Formula & Case & Method & Remark & O vacancy filling energy relative to ½Cl₂ (q = 0 empty, q = +1 filled, EF at the CBM, negative if exothermic) [eV] & O vacancy filling energy relative to ½Cl₂ (q = +2 empty, q = +1 filled, EF at the CBM, negative if exothermic) [eV] \\
\hline
Cl_O in amorphous In-Ga-Zn-O (In:Ga:Zn = 1:3:2) & at an O site originally bonded to Ga at 1.82 Å, Zn at 1.99 Å, Zn at 2.00 Å, Zn at 2.02 Å & HSE & a learned potential made the glass; not checked against measurements; one site in one model & -1.09 & -1.47 \\